According to r²SCAN+rVV10, a free-standing (111) film of 5 cation layers cut from polar orthorhombic (Pca21) Hf0.5Zr0.5O2 (polar axis c, Hf and Zr in alternate planes, 1×2 cell, with 3 × (OH⁻ added on the positive face and H⁺ added on the negative face) per 91 Å² cell) (remark: not checked against measurements) has a mean bond length in cation layer 1 (counted from the polarization's positive face) of 2.123 Å, a mean bond length in cation layer 2 (counted from the polarization's positive face) of 2.159 Å, a mean bond length in cation layer 3 (counted from the polarization's positive face) of 2.141 Å, a mean bond length in cation layer 4 (counted from the polarization's positive face) of 2.138 Å and a mean bond length in cation layer 5 (counted from the polarization's positive face) of 2.119 Å.
At the r²SCAN+rVV10 level, a freestanding (101)-oriented ZrO2 thin film 4 cation layers thick, cut from the ferroelectric orthorhombic Pca2_1 phase (polar axis c, 1×2 cell, with 1 × (O²⁻ added on the positive face and O²⁻ taken off on the negative face) per 74 Å² cell) (remark: not checked against measurements; it may have no barrier to the lower form; only metastable) shows a mean bond length in cation layer 1 (counted from the polarization's positive face) of 2.057 Å, a mean bond length in cation layer 2 (counted from the polarization's positive face) of 2.155 Å, a mean bond length in cation layer 3 (counted from the polarization's positive face) of 2.147 Å and a mean bond length in cation layer 4 (counted from the polarization's positive face) of 2.070 Å.
At the r²SCAN+rVV10 level, a free-standing (101) slab of tetragonal (P42/nmc) HfO2 with 5 cation layers (indexed on a 3.6 × 3.6 × 5.2 Å cell, with 4 × (O added as a peroxide) on each face per 45 Å² cell) (remark: not checked against measurements; the film left that phase as it relaxed, and what it became depends on the search) shows a mean bond length in cation layer 1 (counted from the face with the higher vacuum level) of 2.136 Å, a mean bond length in cation layer 2 (counted from the face with the higher vacuum level) of 2.100 Å, a mean bond length in cation layer 3 (counted from the face with the higher vacuum level) of 2.097 Å, a mean bond length in cation layer 4 (counted from the face with the higher vacuum level) of 2.109 Å and a mean bond length in cation layer 5 (counted from the face with the higher vacuum level) of 2.137 Å.